First-principles data

reaction SiHI* → SiH* + I* on Si-terminated ZrSi2(021) (axes c < a < b)
functional: harmonic transition-state theory on optB88-vdW//rev-vdW-DF2
remark: the same calculation in rev-vdW-DF2 missed its lab check on barriers
log10 of the forward rate constant in s⁻¹ (200 °C): 10.6
log10 of the forward rate constant in s⁻¹ (300 °C): 11.0
log10 of the forward rate constant in s⁻¹ (400 °C): 11.2
log10 of the backward rate constant in s⁻¹ (300 °C, per site at unit coverages): 3.1

formation of Ir(CO)3* and SiCl4* from IrCl(CO)3* and SiCl3* on the Si-terminated (011) facet of IrSi (unit cell with b < a < c)
functional: harmonic transition-state theory on optB88-vdW//rev-vdW-DF2
remark: the same calculation in rev-vdW-DF2 missed its lab check on barriers; the surface itself rearranges; only an estimate, as no saddle converged
log10 of the forward rate constant in s⁻¹ (200 °C, per site at unit coverages): -5.3
log10 of the forward rate constant in s⁻¹ (300 °C, per site at unit coverages): -2.1
log10 of the forward rate constant in s⁻¹ (400 °C, per site at unit coverages): 0.2
log10 of the backward rate constant in s⁻¹ (300 °C, per site at unit coverages): 6.3

dissociation of adsorbed SiCl2F into SiCl2* and F* on Si-terminated NbSi2(10-12)
functional: harmonic transition-state theory on RPBE//rev-vdW-DF2
remark: the saddle has no imaginary mode on a rigid slab
log10 of the forward rate constant in s⁻¹ (200 °C): 11.1
log10 of the forward rate constant in s⁻¹ (300 °C): 11.4
log10 of the forward rate constant in s⁻¹ (400 °C): 11.5
log10 of the backward rate constant in s⁻¹ (300 °C, per site at unit coverages): 11.8

NH_ads → H_ads + N_ads on tetragonal-phase MoSi2(112), Si-terminated
functional: harmonic transition-state theory on RPBE//rev-vdW-DF2
log10 of the forward rate constant in s⁻¹ (200 °C): 1.2
log10 of the forward rate constant in s⁻¹ (300 °C): 3.3
log10 of the forward rate constant in s⁻¹ (400 °C): 4.8

the reaction Ru(EtCp)(dmpd)* → Ru(CH3C(CH)CHC(CH2)CH3)(EtCp)* + H* on Ru(0001) precovered with 0.6 (EtCp) per nm², 1.59 nm² cell, dmpd: 2,4-dimethylpentadienyl
functional: harmonic transition-state theory on RPBE//rev-vdW-DF2
remark: may be too fast, as any rise to the separated fragments isn't counted; the reactant is unbound in this method, so this means little
log10 of the forward rate constant in s⁻¹ (200 °C): 0.8
log10 of the forward rate constant in s⁻¹ (300 °C): 2.9
log10 of the forward rate constant in s⁻¹ (400 °C): 4.4

dissociation of adsorbed H2O into OH* and H* on Al-terminated Al3Ta(110)
functional: harmonic transition-state theory on RPBE//rev-vdW-DF2
log10 of the forward rate constant in s⁻¹ (200 °C): 7.5
log10 of the forward rate constant in s⁻¹ (300 °C): 8.3
log10 of the forward rate constant in s⁻¹ (400 °C): 8.9
log10 of the backward rate constant in s⁻¹ (300 °C, per site at unit coverages): 2.1
log10 of the reaction probability per collision from the gas (300 °C): -5.0

reaction vtms* → Si(CH3)2(CHCH2)* + CH3* on Cu(111), vtms: vinyltrimethylsilane, SiC5H12
functional: harmonic transition-state theory on RPBE//rev-vdW-DF2
remark: the reactant is unbound in this method, so this means little
log10 of the forward rate constant in s⁻¹ (200 °C): -7.4
log10 of the forward rate constant in s⁻¹ (300 °C): -4.0
log10 of the forward rate constant in s⁻¹ (400 °C): -1.7

elementary step Ti(N(CH3)2)2Cl2* + Al(C2H5)2* → Ti(N(CH3)2)2Cl* + Al(C2H5)2Cl* over the Al-terminated (110) surface of Al3Ti
functional: harmonic transition-state theory on rev-vdW-DF2
remark: this method missed its lab check on barriers
log10 of the forward rate constant in s⁻¹ (200 °C, per site at unit coverages): 5.7
log10 of the forward rate constant in s⁻¹ (300 °C, per site at unit coverages): 6.9
log10 of the forward rate constant in s⁻¹ (400 °C, per site at unit coverages): 7.7
log10 of the backward rate constant in s⁻¹ (300 °C, per site at unit coverages): 6.5

reaction AlCpI* → AlI* + (Cp)* on Al/Sc-terminated Al3Sc(111)
functional: harmonic transition-state theory on rev-vdW-DF2
remark: this method missed its lab check on barriers
log10 of the forward rate constant in s⁻¹ (200 °C): 9.2
log10 of the forward rate constant in s⁻¹ (300 °C): 9.6
log10 of the forward rate constant in s⁻¹ (400 °C): 10.0
log10 of the backward rate constant in s⁻¹ (300 °C, per site at unit coverages): 5.8

the reaction N(CH3)2* + NH3* → HN(CH3)2* + NH2* on W(110)
functional: harmonic transition-state theory on RPBE//rev-vdW-DF2
log10 of the forward rate constant in s⁻¹ (200 °C, per site at unit coverages): 5.7
log10 of the forward rate constant in s⁻¹ (300 °C, per site at unit coverages): 6.8
log10 of the forward rate constant in s⁻¹ (400 °C, per site at unit coverages): 7.6
log10 of the backward rate constant in s⁻¹ (300 °C, per site at unit coverages): 6.0

splitting of C2H5* into CH3* + CH2* on the mixed aluminum/nickel-terminated NiAl(110) surface
functional: harmonic transition-state theory on rev-vdW-DF2
remark: this method missed its lab check on barriers
log10 of the forward rate constant in s⁻¹ (200 °C): -1.8
log10 of the forward rate constant in s⁻¹ (300 °C): 0.6
log10 of the forward rate constant in s⁻¹ (400 °C): 2.4
log10 of the backward rate constant in s⁻¹ (300 °C, per site at unit coverages): 6.5

CH3CH2CHC(a) → CH3CHCHC(a) + H(a) on the Rh(111) facet
functional: harmonic transition-state theory on optB88-vdW//rev-vdW-DF2
remark: the same calculation in rev-vdW-DF2 missed its lab check on barriers
log10 of the forward rate constant in s⁻¹ (200 °C): 5.2
log10 of the forward rate constant in s⁻¹ (300 °C): 6.5
log10 of the forward rate constant in s⁻¹ (400 °C): 7.4
log10 of the backward rate constant in s⁻¹ (300 °C, per site at unit coverages): 6.7

elementary step Ru(PF3)2* + * → Ru(PF3)* + PF3* on Al-terminated RuAl(100)
functional: harmonic transition-state theory on optB88-vdW//rev-vdW-DF2
remark: the same calculation in rev-vdW-DF2 missed its lab check on barriers
log10 of the forward rate constant in s⁻¹ (200 °C): -5.7
log10 of the forward rate constant in s⁻¹ (300 °C): -2.2
log10 of the forward rate constant in s⁻¹ (400 °C): 0.2

dissociation of adsorbed CH2CH into CH2C* and H* on Si-terminated NiSi2(111)
functional: harmonic transition-state theory on r2SCAN+rVV10//rev-vdW-DF2
remark: the same calculation in rev-vdW-DF2 missed its lab check on barriers
log10 of the forward rate constant in s⁻¹ (200 °C): -3.0
log10 of the forward rate constant in s⁻¹ (300 °C): -0.4
log10 of the forward rate constant in s⁻¹ (400 °C): 1.4
log10 of the backward rate constant in s⁻¹ (300 °C, per site at unit coverages): 5.3

the reaction SiCl2SiCl3* → SiCl3* + SiCl2* on Ni/Si-terminated NiSi(111)
functional: harmonic transition-state theory on optB88-vdW//rev-vdW-DF2
remark: the same calculation in rev-vdW-DF2 missed its lab check on barriers; an earlier saddle may be higher
log10 of the forward rate constant in s⁻¹ (200 °C): 6.2
log10 of the forward rate constant in s⁻¹ (300 °C): 7.3
log10 of the forward rate constant in s⁻¹ (400 °C): 8.0
log10 of the backward rate constant in s⁻¹ (300 °C, per site at unit coverages): 0.8

reaction IrCp(CO)2* → IrCp(CO)* + CO* on Ir(211)
functional: harmonic transition-state theory on optB88-vdW//rev-vdW-DF2
remark: the same calculation in rev-vdW-DF2 missed its lab check on barriers; a pose with a barely broken bond is lower; it probably has a faster way to split
log10 of the forward rate constant in s⁻¹ (200 °C): 12.6
log10 of the forward rate constant in s⁻¹ (300 °C): 12.7
log10 of the forward rate constant in s⁻¹ (400 °C): 12.8

CH3F* dissociation to CH3* + F* on Si-terminated RhSi(011), a MnP-type structure indexed with b < a < c
functional: harmonic transition-state theory on optB88-vdW//rev-vdW-DF2
remark: the same calculation in rev-vdW-DF2 missed its lab check on barriers; a structure isn't fully relaxed
log10 of the forward rate constant in s⁻¹ (200 °C): 8.5
log10 of the forward rate constant in s⁻¹ (300 °C): 9.2
log10 of the forward rate constant in s⁻¹ (400 °C): 9.7
log10 of the backward rate constant in s⁻¹ (300 °C, per site at unit coverages): -13.3
log10 of the reaction probability per collision from the gas (300 °C): -2.6

CH2CO(a) → CH2C(a) + O(a) on the Ni(111) facet
functional: harmonic transition-state theory on optB88-vdW//rev-vdW-DF2
remark: the same calculation in rev-vdW-DF2 missed its lab check on barriers
log10 of the forward rate constant in s⁻¹ (200 °C): 2.4
log10 of the forward rate constant in s⁻¹ (300 °C): 4.2
log10 of the forward rate constant in s⁻¹ (400 °C): 5.5
log10 of the backward rate constant in s⁻¹ (300 °C, per site at unit coverages): 0.0
log10 of the reaction probability per collision from the gas (300 °C): -2.0

the reaction SiCl* → Cl* + Si* on Mo(110)
functional: harmonic transition-state theory on rev-vdW-DF2
remark: this method missed its lab check on barriers; the saddle is mainly another motion than the bond's breaking
log10 of the forward rate constant in s⁻¹ (200 °C): 8.4
log10 of the forward rate constant in s⁻¹ (300 °C): 9.0
log10 of the forward rate constant in s⁻¹ (400 °C): 9.5
log10 of the backward rate constant in s⁻¹ (300 °C, per site at unit coverages): 2.1

splitting of Co(CH3)Cl* into CoCl* + CH3* on the mixed aluminum/cobalt-terminated CoAl(110) surface
functional: harmonic transition-state theory on optB88-vdW//rev-vdW-DF2
remark: the same calculation in rev-vdW-DF2 missed its lab check on barriers
log10 of the forward rate constant in s⁻¹ (200 °C): 12.7
log10 of the forward rate constant in s⁻¹ (300 °C): 12.9
log10 of the forward rate constant in s⁻¹ (400 °C): 13.1

surface reaction TaI5_ads + Si_ads → TaI4_ads + SiI_ads on Si-terminated TaSi2(10-12)
functional: harmonic transition-state theory on optB88-vdW//rev-vdW-DF2
remark: the same calculation in rev-vdW-DF2 missed its lab check on barriers; a lower path, on which other bonds change too, may exist; the barrier may be far too high, as the path may not begin at the reactant's lowest pose
log10 of the forward rate constant in s⁻¹ (200 °C, per site at unit coverages): 3.2
log10 of the forward rate constant in s⁻¹ (300 °C, per site at unit coverages): 4.9
log10 of the forward rate constant in s⁻¹ (400 °C, per site at unit coverages): 6.1
log10 of the backward rate constant in s⁻¹ (300 °C, per site at unit coverages): -3.7

reaction CpH* → (Cp)* + H* on Si-terminated TiSi(210) (axes b < c < a)
functional: harmonic transition-state theory on r2SCAN+rVV10//rev-vdW-DF2
remark: the same calculation in rev-vdW-DF2 missed its lab check on barriers; the saddle is mainly another motion than the bond's breaking
log10 of the forward rate constant in s⁻¹ (200 °C): 9.3
log10 of the forward rate constant in s⁻¹ (300 °C): 10.0
log10 of the forward rate constant in s⁻¹ (400 °C): 10.5
log10 of the backward rate constant in s⁻¹ (300 °C, per site at unit coverages): 3.3
log10 of the reaction probability per collision from the gas (300 °C): -0.1

elementary step Ta(CH3)Cl(ad) → TaCl(ad) + CH3(ad) on ε-TaN(10-11) terminated by N atoms
functional: harmonic transition-state theory on RPBE//rev-vdW-DF2
log10 of the forward rate constant in s⁻¹ (200 °C): 6.2
log10 of the forward rate constant in s⁻¹ (300 °C): 7.4
log10 of the forward rate constant in s⁻¹ (400 °C): 8.3
log10 of the backward rate constant in s⁻¹ (300 °C, per site at unit coverages): 6.2

CH2(a) → CH(a) + H(a) on the Pt(111) facet
functional: harmonic transition-state theory on RPBE//rev-vdW-DF2
log10 of the forward rate constant in s⁻¹ (200 °C): 11.2
log10 of the forward rate constant in s⁻¹ (300 °C): 11.5
log10 of the forward rate constant in s⁻¹ (400 °C): 11.7
log10 of the backward rate constant in s⁻¹ (300 °C, per site at unit coverages): 5.8

surface reaction MoI4_ads + Si_ads → MoI3_ads + SiI_ads on Si-terminated Mo5Si3(110)
functional: harmonic transition-state theory on rev-vdW-DF2
remark: this method missed its lab check on barriers
log10 of the forward rate constant in s⁻¹ (200 °C, per site at unit coverages): 7.6
log10 of the forward rate constant in s⁻¹ (300 °C, per site at unit coverages): 8.5
log10 of the forward rate constant in s⁻¹ (400 °C, per site at unit coverages): 9.2
log10 of the backward rate constant in s⁻¹ (300 °C, per site at unit coverages): -8.2

SiClOCH(CH3)2* dissociation into SiOCH(CH3)2* and Cl* on the Si-terminated C49-TiSi2(021) surface (a < c < b)
functional: harmonic transition-state theory on RPBE//rev-vdW-DF2
remark: the surface itself rearranges; the barrier may be too low, as DFT didn't follow the whole path
log10 of the forward rate constant in s⁻¹ (200 °C): 7.5
log10 of the forward rate constant in s⁻¹ (300 °C): 8.3
log10 of the forward rate constant in s⁻¹ (400 °C): 9.0
log10 of the backward rate constant in s⁻¹ (300 °C, per site at unit coverages): 3.9

surface reaction SiClF2* → SiF2* + Cl* on the Si-terminated PtSi(011) surface (axes b < a < c)
functional: harmonic transition-state theory on optB88-vdW//rev-vdW-DF2
remark: the same calculation in rev-vdW-DF2 missed its lab check on barriers
log10 of the forward rate constant in s⁻¹ (200 °C): 8.5
log10 of the forward rate constant in s⁻¹ (300 °C): 9.2
log10 of the forward rate constant in s⁻¹ (400 °C): 9.7
log10 of the backward rate constant in s⁻¹ (300 °C, per site at unit coverages): 7.0

the reaction Al(C2H5)Cl* → AlCl* + C2H5* on Al-terminated θ-CuAl2(001)
functional: harmonic transition-state theory on optB88-vdW//rev-vdW-DF2
remark: the same calculation in rev-vdW-DF2 missed its lab check on barriers
log10 of the forward rate constant in s⁻¹ (200 °C): 7.0
log10 of the forward rate constant in s⁻¹ (300 °C): 8.0
log10 of the forward rate constant in s⁻¹ (400 °C): 8.7
log10 of the backward rate constant in s⁻¹ (300 °C, per site at unit coverages): 10.7

the reaction MoCl4* + H* → MoCl3* + HCl* on Mo/N-terminated β-Mo2N(001)
functional: harmonic transition-state theory on rev-vdW-DF2
remark: this method missed its lab check on barriers; only an estimate, as no saddle converged
log10 of the forward rate constant in s⁻¹ (200 °C, per site at unit coverages): -13.7
log10 of the forward rate constant in s⁻¹ (300 °C, per site at unit coverages): -8.8
log10 of the forward rate constant in s⁻¹ (400 °C, per site at unit coverages): -5.4
log10 of the backward rate constant in s⁻¹ (300 °C, per site at unit coverages): 8.8

the reaction SiCl2OH* → SiClOH* + Cl* on Ru/Si-terminated CsCl-type RuSi(110)
functional: harmonic transition-state theory on RPBE//rev-vdW-DF2
log10 of the forward rate constant in s⁻¹ (200 °C): 6.1
log10 of the forward rate constant in s⁻¹ (300 °C): 7.4
log10 of the forward rate constant in s⁻¹ (400 °C): 8.2
log10 of the backward rate constant in s⁻¹ (300 °C, per site at unit coverages): 10.6

the reaction CCC* → C2* + C* on Si-terminated CoSi2(111)
functional: harmonic transition-state theory on rev-vdW-DF2
remark: this method missed its lab check on barriers; the surface itself rearranges
log10 of the forward rate constant in s⁻¹ (200 °C): 4.3
log10 of the forward rate constant in s⁻¹ (300 °C): 5.9
log10 of the forward rate constant in s⁻¹ (400 °C): 7.0
log10 of the backward rate constant in s⁻¹ (300 °C, per site at unit coverages): 10.1

Co(C2H5)Cl(a) → Co(C2H4)Cl(a) + H(a) on the Co(0001) facet
functional: harmonic transition-state theory on rev-vdW-DF2
remark: this method missed its lab check on barriers
log10 of the forward rate constant in s⁻¹ (200 °C): 7.0
log10 of the forward rate constant in s⁻¹ (300 °C): 7.9
log10 of the forward rate constant in s⁻¹ (400 °C): 8.6
log10 of the backward rate constant in s⁻¹ (300 °C, per site at unit coverages): 3.8